First-principles data

r2SCAN run on GaNpO4(OH)2 in P-1 finished: Ga 4s orbital occupancy per atom = 0.5, band center ε_4s − E_VBM of occupied Ga states = -6.62 eV, Ga 4p orbital occupancy per atom = 0.7, band center ε_4p − E_VBM of occupied Ga states = -4.34 eV, Np 6d orbital occupancy per atom = 1.7, band center ε_6d − E_VBM of occupied Np states = -3.62 eV
r2SCAN run on YNiRuGa2 in I-4m2, no. 119 finished: Y 4d orbital occupancy per atom = 1.9, band center ε_4d − E_F of occupied Y states = -2.54 eV, Ni 3d orbital occupancy per atom = 8.8, band center ε_3d − E_F of occupied Ni states = -1.82 eV, Ru 4d orbital occupancy per atom = 7.5, band center ε_4d − E_F of occupied Ru states = -2.12 eV
r2SCAN run on LaInTeO6 in P-31c, no. 163 finished: La 5d orbital occupancy per atom = 1.0, band center ε_5d − E_VBM of occupied La states = -2.55 eV, La 4f orbital occupancy per atom = 0.2, band center ε_4f − E_VBM of occupied La states = -1.46 eV, In 5s orbital occupancy per atom = 0.5, band center ε_5s − E_VBM of occupied In states = -4.58 eV
r2SCAN run on Ti2Nb4Ga3C3 in C2/c, no. 15 finished: Ga 4p orbital occupancy per atom = 2.2, band center ε_4p − E_F of occupied Ga states = -2.90 eV, C 2p orbital occupancy per atom = 3.2, band center ε_2p − E_F of occupied C states = -4.41 eV
r2SCAN+rVV10 run on LiMgBrCl2 in P21/m finished: Br 4p orbital occupancy per atom = 5.7, band center ε_4p − E_VBM of occupied Br states = -1.11 eV, Cl 3p orbital occupancy per atom = 5.7, band center ε_3p − E_VBM of occupied Cl states = -1.79 eV
r2SCAN run on La2Pd4GaGe3 in P-4m2, no. 115 finished: Ga 4s orbital occupancy per atom = 1.2, band center ε_4s − E_F of occupied Ga states = -6.45 eV, Ga 4p orbital occupancy per atom = 2.0, band center ε_4p − E_F of occupied Ga states = -2.85 eV, Ge 4s orbital occupancy per atom = 1.4, band center ε_4s − E_F of occupied Ge states = -8.87 eV
r2SCAN run on Tl2ReF6 in P-3m1, no. 164 finished: Tl 6s orbital occupancy per atom = 1.9, band center ε_6s − E_VBM of occupied Tl states = -3.59 eV, Tl 6p orbital occupancy per atom = 0.4, band center ε_6p − E_VBM of occupied Tl states = -5.38 eV, Re 5d orbital occupancy per atom = 4.4, band center ε_5d − E_VBM of occupied Re states = -3.41 eV
r2SCAN+U run on Eu2Mn(BO3)2 in C2/m, no. 12 finished: Eu 5d orbital occupancy per atom = 0.8, band center ε_5d − E_VBM of occupied Eu states = -6.80 eV, Eu 4f orbital occupancy per atom = 6.9, band center ε_4f − E_VBM of occupied Eu states = -0.22 eV, Mn 3d orbital occupancy per atom = 5.2, band center ε_3d − E_VBM of occupied Mn states = -5.05 eV
r2SCAN+rVV10 run on K2SrHgCl6 in R3, no. 146 finished: K 3p orbital occupancy per atom = 6.0, band center ε_3p − E_VBM of occupied K states = -11.31 eV, Hg 5d orbital occupancy per atom = 10, band center ε_5d − E_VBM of occupied Hg states = -4.79 eV, Cl 3p orbital occupancy per atom = 5.7, band center ε_3p − E_VBM of occupied Cl states = -1.11 eV
r2SCAN run on CoRhPd2As2 in P-4m2, no. 115 finished: As 4s orbital occupancy per atom = 1.6, band center ε_4s − E_F of occupied As states = -12.49 eV, As 4p orbital occupancy per atom = 3.5, band center ε_4p − E_F of occupied As states = -5.18 eV
r2SCAN run on BaZn2Si2O7 in Cmcm, no. 63 finished: Ba 5p orbital occupancy per atom = 5.9, band center ε_5p − E_VBM of occupied Ba states = -10.51 eV, Zn 3d orbital occupancy per atom = 9.9, band center ε_3d − E_VBM of occupied Zn states = -3.89 eV, Si 3p orbital occupancy per atom = 0.9, band center ε_3p − E_VBM of occupied Si states = -4.16 eV
r2SCAN run on Np2Ir3Zn in R-3m, no. 166 finished: Zn 3d orbital occupancy per atom = 9.9, band center ε_3d − E_F of occupied Zn states = -7.39 eV
r2SCAN+U run on PbV6O11 in C2/m finished: Pb 6s orbital occupancy per atom = 1.9, band center ε_6s − E_F of occupied Pb states = -7.73 eV, Pb 6p orbital occupancy per atom = 0.9, band center ε_6p − E_F of occupied Pb states = -5.18 eV, V 3d orbital occupancy per atom = 3.0, band center ε_3d − E_F of occupied V states = -3.24 eV
r2SCAN run on W3Mo in Cmcm, no. 63 finished: W 5d orbital occupancy per atom = 4.9, band center ε_5d − E_F of occupied W states = -3.17 eV, Mo 4d orbital occupancy per atom = 5.2, band center ε_4d − E_F of occupied Mo states = -3.11 eV
r2SCAN run on Li5IrO6 in C2/m, no. 12 finished: Ir 5d orbital occupancy per atom = 5.9, band center ε_5d − E_F of occupied Ir states = -5.83 eV, O 2p orbital occupancy per atom = 5.0, band center ε_2p − E_F of occupied O states = -2.81 eV
r2SCAN+rVV10 run on Ag2ZnBr2Cl2 in Pmn21, no. 31 finished: Cl 3p orbital occupancy per atom = 5.6, band center ε_3p − E_VBM of occupied Cl states = -2.67 eV
r2SCAN run on Pr3Si6N11 in P4bm finished: Pr 5d orbital occupancy per atom = 1.4, band center ε_5d − E_VBM of occupied Pr states = -2.69 eV, Si 3p orbital occupancy per atom = 1.1, band center ε_3p − E_VBM of occupied Si states = -4.98 eV, N 2p orbital occupancy per atom = 4.4, band center ε_2p − E_VBM of occupied N states = -3.16 eV
r2SCAN run on Sc2RhIrGa4 in Amm2 finished: Sc 3d orbital occupancy per atom = 1.7, band center ε_3d − E_F of occupied Sc states = -2.14 eV, Rh 4d orbital occupancy per atom = 8.4, band center ε_4d − E_F of occupied Rh states = -2.65 eV, Ir 5d orbital occupancy per atom = 8.1, band center ε_5d − E_F of occupied Ir states = -2.85 eV
r2SCAN run on Sc5Rh6Ga in Immm finished: Ga 4p orbital occupancy per atom = 2.3, band center ε_4p − E_F of occupied Ga states = -3.60 eV
r2SCAN+rVV10 run on WMoTeSe3 in P3m1, no. 156 finished: W 5d orbital occupancy per atom = 5.0, band center ε_5d − E_VBM of occupied W states = -3.40 eV, Mo 4d orbital occupancy per atom = 5.4, band center ε_4d − E_VBM of occupied Mo states = -2.82 eV, Te 5s orbital occupancy per atom = 1.8, band center ε_5s − E_VBM of occupied Te states = -11.38 eV
r2SCAN run on Ca12Pd6Sn in Im-3, no. 204 finished: Pd 4d orbital occupancy per atom = 9.7, band center ε_4d − E_F of occupied Pd states = -2.90 eV, Sn 5s orbital occupancy per atom = 1.8, band center ε_5s − E_F of occupied Sn states = -6.94 eV, Sn 5p orbital occupancy per atom = 4.4, band center ε_5p − E_F of occupied Sn states = -1.52 eV
r2SCAN+rVV10 run on C10H20Cl2CuN4O10 in P-1, no. 2 finished: N 2p orbital occupancy per atom = 3.5, band center ε_2p − E_VBM of occupied N states = -5.29 eV, H 1s orbital occupancy per atom = 0.5, band center ε_1s − E_VBM of occupied H states = -6.16 eV, Cu 3d orbital occupancy per atom = 9.3, band center ε_3d − E_VBM of occupied Cu states = -2.04 eV
r2SCAN run on TiPd6Tl in P4/mmm finished: Tl 6p orbital occupancy per atom = 1.8, band center ε_6p − E_F of occupied Tl states = -3.60 eV
r2SCAN+rVV10 run on CuMnInSe3 in Cm, no. 8 finished: In 5p orbital occupancy per atom = 1.6, Se 4p orbital occupancy per atom = 4.8, band center ε_4p − E_VBM of occupied Se states = -3.52 eV